Calculated properties

crystal & space group & system & theory & remark & directionally averaged hole effective mass (harmonic mean) [mₑ] \\
\hline
C$_{20}$H$_{16}$Br$_2$ & P-1 & at 4.5 GPa & HSE06+D3 & doubtful & 2.338 \\
ordered Hf$_{0.75}$Ti$_{0.25}$O$_2$ & R-3m & at 16 GPa & rSCAN & - & 0.748 \\
N & C2/m & at 1.5 GPa & PBEsol+D3(BJ) & doubtful & 3.469 \\
Mg$_4$HgS$_2$Te$_3$ & Cm & - & DFT-r2SCAN & - & 0.616 \\
Li$_2$TeF$_6$ & P-31m & 33% unlike-species pairs, P-31m ordering & DFT-PBEsol & doubtful & 2.877 \\
Hf$_2$RuPdP$_2$ & P-4m2 & - & DFT (LDA) & - & 0.614 \\
SrPbH$_2$O$_2$ClBr & P3m1 & [11-20] axis strained by +1.6%, remaining dimensions unchanged & GLLB-SC & - & 2.194 \\
CO$_2$ & Pnma & - & r²SCAN+D3(BJ) & - & 3.675 \\
TiSHCl & R3m & -1.6% biaxial strain in the (0001) plane & TM & - & 0.987 \\
LaClAt$_2$ & R3m & ε$_{biax}$ = +1% in the (0001) plane & TASK & - & 0.648 \\
LiAgB2S4 & I-4 & +3.38% shear strain between [110] and [001] & GLLB-SC & doubtful & 1.151 \\
Sr$_2$HfTiO$_6$ & I4/m & sheared by +1.5% between the [001] and [110] axes & DFT-PBEsol & doubtful & 1.883 \\